Simulation summary

BaPbSr2Sn4O12 [I4/mmm, No. 139]
functional: DFT-r2SCAN
remark: doubtful
directional harmonic mean hole mass ⟨1/m_h*⟩⁻¹: 1.175 m_e

InGaAsSb [P3m1], (11-20) surface, 4.4 Å film
functional: PW91
remark: doubtful: it includes the strain energy of another functional's geometry
γ_surf: 0.3 J m⁻²

NbWC2 [P-6m2, No. 187], V_{Nb}^{0}, 32-site supercell, all Δμ = 0 relative to the elemental phases
functional: SevenNet-0 (machine-learned potential)
formation energy E_f: 3.1 eV

In2BrI [Amm2], sheet, 2 layers
functional: DFT (LDA)
calculated E_g: 1.1 eV

BiSbSeTe2 [R3m]
functional: GLLB-SC
remark: doubtful: the gap is so narrow that the bands may be inverted
electron band mass: 0.14 m_e

GaAlAsBi [R3m]
functional: DFT-PBEsol
a-axis lattice constant: 4.237 Å
lattice constant c: 20.92 Å

WRuO4 [Cmmm, No. 65], (010) slab, thickness t = 3.4 Å
functional: DFT-PBEsol
mean NN distance: 1.938 Å
height difference between the highest and lowest nuclei in the film: 2.600 Å
shortest interatomic distance: 1.905 Å

AgAuPb8 [C222]
functional: WC
near-Fermi-level density of states (DOS, window half-width ≈ 0.4 eV): 0.478 states/eV per atom

BiVO4 [P4/nbm], (100) surface, 11.2 Å film
functional: DFT-PBEsol
calculated lowest direct bandgap: 1.707 eV

Pb5S3Se2 [Immm], (010) surface, 9.2 Å film
functional: DFT-PBE
ionization potential (IP): 4.5 eV

CuPt-ordered InGaAs2, (11-20) slab, thickness t = 8.3 Å
functional: revTPSS
calculated E_g: 1.1 eV
experimental value: Ga0.5In0.5As (alloy, F-43m): band gap = 0.72 eV (polycrystal, 300 K, direct, n = 5e16 to 2.5e18 cm-3, photoconductivity)

Ag2InAlSe4 [I-4, No. 82]
functional: DFT-PBE
calculated lowest direct bandgap: 0.544 eV

Ga2AlAs3, (11-20)-cut slab, roughly 8 Å in thickness, a {110} face of the cubic parent, outermost arsenic substituted with antimony
functional: DFT (LDA)
EA: 4.3 eV

rhombohedral MoS2, 2D sheet, 2 ML
functional: DFT (LDA)
remark: doubtful
EA: 4.4 eV
experimental value: MoS2 (P63/mmc): electron affinity = 4 eV

Bi2Sb2Se3Te3 [Cm, No. 8]
functional: r²SCAN+D3(BJ)-ATM
calculated E_g: 0.7 eV

MgGeN2 [P3m1, No. 156], (11-20) slab, thickness t = 9.7 Å
functional: PBE+D3(BJ)
ionization potential (IP): 4.7 eV

orthorhombic IrSi, (100) slab, thickness t = 5.6 Å
functional: PET-MAD-S 1.6 (machine-learned potential)
γ_surf: 2.7 J m⁻²

HfZrN2 [P4/mmm, No. 123]
functional: MS2
calculated E_g: 0.0 eV

BaMn2P2 [I4/mmm], (101) surface, 10.9 Å film
functional: DFT-PBE
electron work function: 3.8 eV

TiCrC2 [R-3m, No. 166], Ti_{Cr}^{0}, 28-site supercell, all Δμ = 0 relative to the elemental phases
functional: DFT-r2SCAN
formation energy E_f: -2.2 eV

MgCdZnTe3 [P3m1, No. 156], V_{Te}^{0} (next to 4 Mg), 48-atom host supercell
functional: PBE+D4
calculated largest eigenvalue gap in the neighborhood of the Fermi level: 0.953 eV
calculated HOMO-LUMO gap: 0.953 eV

thortveitite-type Mg2As2O7 [C2/m], (110) surface, 15.3 Å film
functional: DFT-PBEsol
γ_surf: 0.6 J m⁻²

MgHfRe2Fe2 [Pm, No. 6], V_{Re}^{0} (site 3 of 4), 36-atom host supercell
functional: DFT-r2SCAN
remark: doubtful
net spin magnetization integrated over the cell: 21.21 μB

B2 TiZn [Pm-3m, No. 221], (110) slab, thickness t = 4.4 Å
functional: DFT-PBEsol
mean NN distance: 2.590 Å
height difference between the highest and lowest nuclei in the film: 3.026 Å
shortest interatomic distance: 2.532 Å

MoWS2Se2, 2D sheet
functional: DFT-PBE
calculated E_g: 1.7 eV

Y2ScInN4 [I-4m2, No. 119]
functional: DFT-PBE
ΔE_f: -1.2 eV/atom

TaNbP2 [Pmm2, No. 25], S_{P} (next to 2 Nb and 4 Ta), x_S = 12.5%
functional: DFT-PBEsol
remark: doubtful: the average over energy may be far from the value at the Fermi level itself, and can even change the other way
near-Fermi-level density of states (DOS, window half-width ≈ 0.4 eV): 0.210 states/eV per atom

Be4Te3Se [P-43m, No. 215], Bi_{Te}, 1 in every 12 substituted
functional: DFT-r2SCAN
a-axis lattice constant: 5.549 Å
average nearest-neighbor distance at the 4-coordinate dopant site: 2.486 Å
ΔV_atom/V_atom: 0.321 %

Ag2S [Cmcm, No. 63], (010) slab, thickness t = 10.4 Å
functional: DFT-PBEsol
γ_surf: 0.2 J m⁻²

CoCuSi2 [Pmn21, No. 31], (100) slab, thickness t = 12.0 Å
functional: DFT (LDA)
remark: doubtful: it includes the strain energy of another functional's geometry
γ_surf: 2.0 J m⁻²

K4BePAs [R3m, No. 160]
functional: DFT-PBE
compression modulus: 17 GPa

Ba4Ti2PtO10 [Cmce, No. 64], Li_{i}^{0}, 34-atom host supercell
functional: DFT-HSE06
remark: doubtful
calculated largest eigenvalue gap in the neighborhood of the Fermi level: 2.096 eV